Computed values

| compound | symmetry | system | functional | result |
|---|---|---|---|---|
| Tl2O | - | sheet | HSE06@PBE | electron affinity 3.84 eV |
| Mg3P2 | Pn-3m | - | DFT-PBEsol | electron effective mass 0.31 m_e |